Simulation summary

GGA-PBEsol gives Mn substituting for Ga in ZB AsGa (charge -1, 5 unpaired electrons) a distance between Mn and its 4 nearest As neighbours of 2.44 Å and a Mn–As bond-stretching force constant (4 nearest As neighbours) of 5.8 eV/Å².